Calculated properties

gaseous CHF2CF2, name: 1,1,2,2-tetrafluoroethyl radical
functional: G0W0@ωB97X-D3(BJ)//ωB97X-D3(BJ)
remark: not checked against measurements
binding energy of occupied level 1 (counted from the highest, with levels of like energy grouped): 10.4 eV
binding energy of occupied level 2 (counted from the highest, with levels of like energy grouped): 14.1 eV
binding energy of occupied level 3 (counted from the highest, with levels of like energy grouped): 15.7 eV
binding energy of occupied level 4 (counted from the highest, with levels of like energy grouped): 15.7 eV
binding energy of occupied level 5 (counted from the highest, with levels of like energy grouped): 16.4 eV
binding energy of occupied level 6 (counted from the highest, with levels of like energy grouped): 17.3 eV

gaseous SiCl3(NHMe), name: trichloro(methylamino)silane
functional: G0W0@ωB97X-D3(BJ)//ωB97X-D3(BJ)
binding energy of occupied level 1 (counted from the highest, with levels of like energy grouped): 10.1 eV
binding energy of occupied level 2 (counted from the highest, with levels of like energy grouped): 11.7 eV
binding energy of occupied level 3 (counted from the highest, with levels of like energy grouped): 12.1 eV
binding energy of occupied level 4 (counted from the highest, with levels of like energy grouped): 12.6 eV
binding energy of occupied level 5 (counted from the highest, with levels of like energy grouped): 12.8 eV
binding energy of occupied level 6 (counted from the highest, with levels of like energy grouped): 14.0 eV

gaseous GaCl(OH)2, name: chlorodihydroxogallium
functional: G0W0@ωB97X-D3(BJ)//ωB97X-D3(BJ)
binding energy of occupied level 1 (counted from the highest, with levels of like energy grouped): 12.1 eV

gaseous HfCp2(OMe)2, name: bis(cyclopentadienyl)dimethoxohafnium
functional: G0W0@ωB97X-D3(BJ)//ωB97X-D3(BJ)
remark: not checked against measurements
binding energy of occupied level 1 (counted from the highest, with levels of like energy grouped): 8.2 eV
binding energy of occupied level 2 (counted from the highest, with levels of like energy grouped): 8.6 eV
binding energy of occupied level 3 (counted from the highest, with levels of like energy grouped): 9.4 eV
binding energy of occupied level 4 (counted from the highest, with levels of like energy grouped): 9.7 eV
binding energy of occupied level 5 (counted from the highest, with levels of like energy grouped): 10.3 eV
binding energy of occupied level 6 (counted from the highest, with levels of like energy grouped): 12.9 eV

gaseous Ge(OH)4, name: tetrahydroxygermane
functional: G0W0@ωB97X-D3(BJ)//ωB97X-D3(BJ)
binding energy of occupied level 1 (counted from the highest, with levels of like energy grouped): 12.2 eV
binding energy of occupied level 2 (counted from the highest, with levels of like energy grouped): 12.5 eV
binding energy of occupied level 3 (counted from the highest, with levels of like energy grouped): 12.8 eV
binding energy of occupied level 4 (counted from the highest, with levels of like energy grouped): 13.6 eV
binding energy of occupied level 5 (counted from the highest, with levels of like energy grouped): 14.2 eV
binding energy of occupied level 6 (counted from the highest, with levels of like energy grouped): 14.4 eV

gaseous Mo(NH2)2, name: diamidomolybdenum
functional: G0W0@ωB97X-D3(BJ)//ωB97X-D3(BJ)
remark: not checked against measurements
binding energy of occupied level 1 (counted from the highest, with levels of like energy grouped): 7.3 eV
binding energy of occupied level 2 (counted from the highest, with levels of like energy grouped): 8.1 eV
binding energy of occupied level 3 (counted from the highest, with levels of like energy grouped): 8.2 eV
binding energy of occupied level 4 (counted from the highest, with levels of like energy grouped): 8.5 eV
binding energy of occupied level 5 (counted from the highest, with levels of like energy grouped): 9.4 eV
binding energy of occupied level 6 (counted from the highest, with levels of like energy grouped): 9.8 eV

gaseous GaEtCl2, name: dichloro(ethyl)gallium
functional: G0W0@ωB97X-D3(BJ)//ωB97X-D3(BJ)
binding energy of occupied level 1 (counted from the highest, with levels of like energy grouped): 10.8 eV

gaseous BrNO, name: nitrosyl bromide
functional: G0W0@ωB97X-D3(BJ)//ωB97X-D3(BJ)
binding energy of occupied level 1 (counted from the highest, with levels of like energy grouped): 10.6 eV
binding energy of occupied level 2 (counted from the highest, with levels of like energy grouped): 10.8 eV
binding energy of occupied level 3 (counted from the highest, with levels of like energy grouped): 18.1 eV
binding energy of occupied level 4 (counted from the highest, with levels of like energy grouped): 18.6 eV

gaseous Bi(SiH3)2, name: bis(silyl)bismuth
functional: G0W0@ωB97X-D3(BJ)//ωB97X-D3(BJ)
remark: not checked against measurements
binding energy of occupied level 1 (counted from the highest, with levels of like energy grouped): 8.1 eV
binding energy of occupied level 2 (counted from the highest, with levels of like energy grouped): 9.2 eV
binding energy of occupied level 3 (counted from the highest, with levels of like energy grouped): 9.4 eV
binding energy of occupied level 4 (counted from the highest, with levels of like energy grouped): 9.5 eV
binding energy of occupied level 5 (counted from the highest, with levels of like energy grouped): 9.7 eV
binding energy of occupied level 6 (counted from the highest, with levels of like energy grouped): 12.4 eV

gaseous MoO2Cl(NEtMe), name: chloro(ethylmethylamido)dioxomolybdenum
functional: G0W0@ωB97X-D3(BJ)//ωB97X-D3(BJ)
remark: not checked against measurements
binding energy of occupied level 1 (counted from the highest, with levels of like energy grouped): 9.8 eV
binding energy of occupied level 2 (counted from the highest, with levels of like energy grouped): 11.2 eV
binding energy of occupied level 3 (counted from the highest, with levels of like energy grouped): 11.6 eV
binding energy of occupied level 4 (counted from the highest, with levels of like energy grouped): 11.8 eV
binding energy of occupied level 5 (counted from the highest, with levels of like energy grouped): 12.7 eV
binding energy of occupied level 6 (counted from the highest, with levels of like energy grouped): 13.3 eV

gaseous Ga(vinyl)2, name: divinylgallium
functional: G0W0@ωB97X-D3(BJ)//ωB97X-D3(BJ)
remark: not checked against measurements
binding energy of occupied level 1 (counted from the highest, with levels of like energy grouped): 7.4 eV
binding energy of occupied level 2 (counted from the highest, with levels of like energy grouped): 9.8 eV
binding energy of occupied level 3 (counted from the highest, with levels of like energy grouped): 10.2 eV
binding energy of occupied level 4 (counted from the highest, with levels of like energy grouped): 10.3 eV
binding energy of occupied level 5 (counted from the highest, with levels of like energy grouped): 10.5 eV
binding energy of occupied level 6 (counted from the highest, with levels of like energy grouped): 12.4 eV

gaseous YCp3, name: tris(cyclopentadienyl)yttrium
functional: G0W0@ωB97X-D3(BJ)//ωB97X-D3(BJ)
remark: not checked against measurements
binding energy of occupied level 1 (counted from the highest, with levels of like energy grouped): 7.3 eV
binding energy of occupied level 2 (counted from the highest, with levels of like energy grouped): 8.6 eV
binding energy of occupied level 3 (counted from the highest, with levels of like energy grouped): 9.0 eV
binding energy of occupied level 4 (counted from the highest, with levels of like energy grouped): 12.6 eV
binding energy of occupied level 5 (counted from the highest, with levels of like energy grouped): 12.7 eV
binding energy of occupied level 6 (counted from the highest, with levels of like energy grouped): 13.1 eV

gaseous Ge(SiH3)2, name: bis(silyl)germanium
functional: G0W0@ωB97X-D3(BJ)//ωB97X-D3(BJ)
binding energy of occupied level 1 (counted from the highest, with levels of like energy grouped): 8.7 eV
binding energy of occupied level 2 (counted from the highest, with levels of like energy grouped): 9.4 eV
binding energy of occupied level 3 (counted from the highest, with levels of like energy grouped): 12.3 eV
binding energy of occupied level 4 (counted from the highest, with levels of like energy grouped): 12.8 eV
binding energy of occupied level 5 (counted from the highest, with levels of like energy grouped): 15.3 eV
binding energy of occupied level 6 (counted from the highest, with levels of like energy grouped): 17.4 eV

gaseous SnH2Cl, name: chlorodihydridotin
functional: G0W0@ωB97X-D3(BJ)//ωB97X-D3(BJ)
remark: not checked against measurements
binding energy of occupied level 1 (counted from the highest, with levels of like energy grouped): 9.0 eV
binding energy of occupied level 2 (counted from the highest, with levels of like energy grouped): 11.3 eV
binding energy of occupied level 3 (counted from the highest, with levels of like energy grouped): 11.7 eV
binding energy of occupied level 4 (counted from the highest, with levels of like energy grouped): 11.9 eV
binding energy of occupied level 5 (counted from the highest, with levels of like energy grouped): 12.5 eV
binding energy of occupied level 6 (counted from the highest, with levels of like energy grouped): 12.6 eV

gaseous SiCl3(hmds), name: (bis(trimethylsilyl)amino)trichlorosilane
functional: G0W0@ωB97X-D3(BJ)//ωB97X-D3(BJ)
binding energy of occupied level 1 (counted from the highest, with levels of like energy grouped): 9.7 eV
binding energy of occupied level 2 (counted from the highest, with levels of like energy grouped): 10.9 eV
binding energy of occupied level 3 (counted from the highest, with levels of like energy grouped): 11.1 eV
binding energy of occupied level 4 (counted from the highest, with levels of like energy grouped): 11.5 eV
binding energy of occupied level 5 (counted from the highest, with levels of like energy grouped): 11.7 eV
binding energy of occupied level 6 (counted from the highest, with levels of like energy grouped): 12.2 eV

gaseous Cr(CO)3, name: tricarbonylchromium
functional: G0W0@ωB97X-D3(BJ)//ωB97X-D3(BJ)
remark: not checked against measurements; a ground state's spin is unsure
binding energy of occupied level 1 (counted from the highest, with levels of like energy grouped): 6.3 eV
binding energy of occupied level 2 (counted from the highest, with levels of like energy grouped): 6.9 eV
binding energy of occupied level 3 (counted from the highest, with levels of like energy grouped): 8.0 eV
binding energy of occupied level 4 (counted from the highest, with levels of like energy grouped): 8.3 eV
binding energy of occupied level 5 (counted from the highest, with levels of like energy grouped): 8.5 eV
binding energy of occupied level 6 (counted from the highest, with levels of like energy grouped): 14.3 eV

gaseous Si3H8, name: trisilane
functional: G0W0@ωB97X-D3(BJ)//ωB97X-D3(BJ)
binding energy of occupied level 1 (counted from the highest, with levels of like energy grouped): 10.2 eV
binding energy of occupied level 2 (counted from the highest, with levels of like energy grouped): 11.1 eV
binding energy of occupied level 3 (counted from the highest, with levels of like energy grouped): 12.2 eV
binding energy of occupied level 4 (counted from the highest, with levels of like energy grouped): 12.6 eV
binding energy of occupied level 5 (counted from the highest, with levels of like energy grouped): 12.9 eV
binding energy of occupied level 6 (counted from the highest, with levels of like energy grouped): 13.2 eV

gaseous MnI, name: manganese monoiodide
functional: G0W0@ωB97X-D3(BJ)//ωB97X-D3(BJ)
remark: not checked against measurements
binding energy of occupied level 1 (counted from the highest, with levels of like energy grouped): 7.8 eV
binding energy of occupied level 2 (counted from the highest, with levels of like energy grouped): 9.4 eV
binding energy of occupied level 3 (counted from the highest, with levels of like energy grouped): 9.4 eV
binding energy of occupied level 4 (counted from the highest, with levels of like energy grouped): 10.6 eV
binding energy of occupied level 5 (counted from the highest, with levels of like energy grouped): 11.0 eV
binding energy of occupied level 6 (counted from the highest, with levels of like energy grouped): 14.2 eV

gaseous RuO2Br2, name: dibromodioxoruthenium
functional: G0W0@ωB97X-D3(BJ)//ωB97X-D3(BJ)
remark: not checked against measurements
binding energy of occupied level 1 (counted from the highest, with levels of like energy grouped): 10.1 eV
binding energy of occupied level 2 (counted from the highest, with levels of like energy grouped): 10.7 eV
binding energy of occupied level 3 (counted from the highest, with levels of like energy grouped): 11.1 eV
binding energy of occupied level 4 (counted from the highest, with levels of like energy grouped): 11.5 eV
binding energy of occupied level 5 (counted from the highest, with levels of like energy grouped): 12.8 eV
binding energy of occupied level 6 (counted from the highest, with levels of like energy grouped): 13.0 eV

gaseous Mo(CO)(PF3), name: carbonyl(trifluorophosphine)molybdenum
functional: G0W0@ωB97X-D3(BJ)//ωB97X-D3(BJ)
remark: not checked against measurements; a ground state's spin is unsure
binding energy of occupied level 1 (counted from the highest, with levels of like energy grouped): 7.3 eV
binding energy of occupied level 2 (counted from the highest, with levels of like energy grouped): 7.7 eV
binding energy of occupied level 3 (counted from the highest, with levels of like energy grouped): 8.0 eV
binding energy of occupied level 4 (counted from the highest, with levels of like energy grouped): 8.2 eV
binding energy of occupied level 5 (counted from the highest, with levels of like energy grouped): 8.5 eV
binding energy of occupied level 6 (counted from the highest, with levels of like energy grouped): 12.4 eV

gaseous MgMe, name: methylmagnesium
functional: G0W0@ωB97X-D3(BJ)//ωB97X-D3(BJ)
remark: not checked against measurements
binding energy of occupied level 1 (counted from the highest, with levels of like energy grouped): 6.8 eV
binding energy of occupied level 2 (counted from the highest, with levels of like energy grouped): 9.2 eV
binding energy of occupied level 3 (counted from the highest, with levels of like energy grouped): 10.0 eV
binding energy of occupied level 4 (counted from the highest, with levels of like energy grouped): 13.2 eV
binding energy of occupied level 5 (counted from the highest, with levels of like energy grouped): 21.0 eV

gaseous Ga(NH2), name: amidogallium
functional: G0W0@ωB97X-D3(BJ)//ωB97X-D3(BJ)
binding energy of occupied level 1 (counted from the highest, with levels of like energy grouped): 9.0 eV

gaseous Hf(NMe2)2(OH), name: bis(dimethylamido)(hydroxo)hafnium
functional: G0W0@ωB97X-D3(BJ)//ωB97X-D3(BJ)
remark: not checked against measurements
binding energy of occupied level 1 (counted from the highest, with levels of like energy grouped): 5.8 eV
binding energy of occupied level 2 (counted from the highest, with levels of like energy grouped): 8.2 eV
binding energy of occupied level 3 (counted from the highest, with levels of like energy grouped): 8.5 eV
binding energy of occupied level 4 (counted from the highest, with levels of like energy grouped): 10.7 eV
binding energy of occupied level 5 (counted from the highest, with levels of like energy grouped): 11.4 eV
binding energy of occupied level 6 (counted from the highest, with levels of like energy grouped): 11.6 eV

gaseous AlMe(tBu), name: (tert-butyl)(methyl)aluminium
functional: G0W0@ωB97X-D3(BJ)//ωB97X-D3(BJ)
remark: not checked against measurements
binding energy of occupied level 1 (counted from the highest, with levels of like energy grouped): 7.1 eV
binding energy of occupied level 2 (counted from the highest, with levels of like energy grouped): 8.9 eV
binding energy of occupied level 3 (counted from the highest, with levels of like energy grouped): 9.4 eV
binding energy of occupied level 4 (counted from the highest, with levels of like energy grouped): 11.7 eV
binding energy of occupied level 5 (counted from the highest, with levels of like energy grouped): 11.7 eV
binding energy of occupied level 6 (counted from the highest, with levels of like energy grouped): 12.3 eV

gaseous Si(OMe)3(StBu), name: (tert-butanethiolato)trimethoxysilane
functional: G0W0@ωB97X-D3(BJ)//ωB97X-D3(BJ)
binding energy of occupied level 1 (counted from the highest, with levels of like energy grouped): 9.0 eV
binding energy of occupied level 2 (counted from the highest, with levels of like energy grouped): 10.3 eV
binding energy of occupied level 3 (counted from the highest, with levels of like energy grouped): 10.9 eV
binding energy of occupied level 4 (counted from the highest, with levels of like energy grouped): 11.1 eV
binding energy of occupied level 5 (counted from the highest, with levels of like energy grouped): 11.5 eV
binding energy of occupied level 6 (counted from the highest, with levels of like energy grouped): 11.8 eV

gaseous TiCpCl, name: chloro(cyclopentadienyl)titanium
functional: G0W0@ωB97X-D3(BJ)//ωB97X-D3(BJ)
remark: not checked against measurements
binding energy of occupied level 1 (counted from the highest, with levels of like energy grouped): 7.0 eV
binding energy of occupied level 2 (counted from the highest, with levels of like energy grouped): 7.8 eV
binding energy of occupied level 3 (counted from the highest, with levels of like energy grouped): 9.6 eV
binding energy of occupied level 4 (counted from the highest, with levels of like energy grouped): 11.0 eV
binding energy of occupied level 5 (counted from the highest, with levels of like energy grouped): 11.6 eV
binding energy of occupied level 6 (counted from the highest, with levels of like energy grouped): 11.7 eV

gaseous Sb(OMe), name: methoxoantimony
functional: G0W0@ωB97X-D3(BJ)//ωB97X-D3(BJ)
remark: not checked against measurements
binding energy of occupied level 1 (counted from the highest, with levels of like energy grouped): 8.0 eV
binding energy of occupied level 2 (counted from the highest, with levels of like energy grouped): 8.4 eV
binding energy of occupied level 3 (counted from the highest, with levels of like energy grouped): 10.6 eV
binding energy of occupied level 4 (counted from the highest, with levels of like energy grouped): 10.8 eV
binding energy of occupied level 5 (counted from the highest, with levels of like energy grouped): 11.2 eV
binding energy of occupied level 6 (counted from the highest, with levels of like energy grouped): 13.4 eV

gaseous MoCl4I, name: tetrachloroiodomolybdenum
functional: G0W0@ωB97X-D3(BJ)//ωB97X-D3(BJ)
remark: not checked against measurements
binding energy of occupied level 1 (counted from the highest, with levels of like energy grouped): 9.3 eV
binding energy of occupied level 2 (counted from the highest, with levels of like energy grouped): 9.8 eV
binding energy of occupied level 3 (counted from the highest, with levels of like energy grouped): 10.0 eV
binding energy of occupied level 4 (counted from the highest, with levels of like energy grouped): 10.5 eV
binding energy of occupied level 5 (counted from the highest, with levels of like energy grouped): 11.1 eV
binding energy of occupied level 6 (counted from the highest, with levels of like energy grouped): 11.5 eV

gaseous HCO, name: formyl radical
functional: G0W0@ωB97X-D3(BJ)//ωB97X-D3(BJ)
remark: not checked against measurements
binding energy of occupied level 1 (counted from the highest, with levels of like energy grouped): 9.5 eV
binding energy of occupied level 2 (counted from the highest, with levels of like energy grouped): 14.3 eV
binding energy of occupied level 3 (counted from the highest, with levels of like energy grouped): 15.6 eV
binding energy of occupied level 4 (counted from the highest, with levels of like energy grouped): 15.8 eV
binding energy of occupied level 5 (counted from the highest, with levels of like energy grouped): 17.0 eV
binding energy of occupied level 6 (counted from the highest, with levels of like energy grouped): 17.7 eV

gaseous Ta(iPr)Cl4, name: tetrachloro(isopropyl)tantalum
functional: G0W0@ωB97X-D3(BJ)//ωB97X-D3(BJ)
remark: not checked against measurements
binding energy of occupied level 1 (counted from the highest, with levels of like energy grouped): 10.2 eV
binding energy of occupied level 2 (counted from the highest, with levels of like energy grouped): 11.0 eV
binding energy of occupied level 3 (counted from the highest, with levels of like energy grouped): 11.6 eV
binding energy of occupied level 4 (counted from the highest, with levels of like energy grouped): 12.1 eV
binding energy of occupied level 5 (counted from the highest, with levels of like energy grouped): 12.4 eV
binding energy of occupied level 6 (counted from the highest, with levels of like energy grouped): 12.8 eV

gaseous Bi(NMe2)3, name: tris(dimethylamido)bismuth
functional: G0W0@ωB97X-D3(BJ)//ωB97X-D3(BJ)
binding energy of occupied level 1 (counted from the highest, with levels of like energy grouped): 7.6 eV

gaseous SnH2F2, name: difluorodihydridotin
functional: G0W0@ωB97X-D3(BJ)//ωB97X-D3(BJ)
binding energy of occupied level 1 (counted from the highest, with levels of like energy grouped): 13.0 eV